SG4 gives ScTaIr₂ (Pm) a calculated band gap of 0.0 eV.

M06-2X predicts that LaMoN3 (Ama2) has a calculated band gap of 4.7 eV.

GGA-PBEsol predicts that YFe₂Zn (R3m) has a longitudinal speed of sound in a polycrystal of 5.029 km/s, a transverse speed of sound in a polycrystal of 2.707 km/s and an elastic Debye temperature of 353.4 K.

r²SCAN gives CaRhZn2 (R3m) a volume of 20 Å³/atom.

LDA predicts that PtAu (P6₃/mmc) has a volume of 16 Å³/atom.

HSE predicts that LaPt₂Al (R3̄m) has a density of states within about 0.2 eV of the Fermi level of 0.439 states/eV per atom, a mean Fermi velocity of 6.453 10⁵ m/s, a shear modulus (Hill average) of 37.00 GPa, a Young's modulus (Hill average) of 99.64 GPa, an elastic constant C11 of 182.1 GPa and an elastic constant C12 of 86.47 GPa.

AM05 predicts that SrNi2Al3 (P6/mmm) has a density of states within about 0.2 eV of the Fermi level of 0.806 states/eV per atom.

r²SCAN gives BaSrCdAs₂ (Cmc2₁) (remark: without LO-TO splitting) a top optical phonon of 175 cm-1.